reaction cyclo[C(C)CCHC(CC)CHCH]* → CCHC(CC)CHCHCC* on Ru(0001) precovered with 9.8 O per nm², slab cell with a surface area of 1.02 nm² by optB88-vdW//rev-vdW-DF2 (remark: the same calculation in rev-vdW-DF2 missed its lab check on clean surfaces' barriers) -> TS energy shift, covered minus clean surface, gas-referenced 3.65 eV